First-principles data

We ran DFT-PBEsol on Sr4Cd2Bi3Sb (space group Cm) and found that its mixing energy relative to Sr2CdSb2 and Sr2CdBi2 in the Cmc21 structure is 0.695 meV atom⁻¹.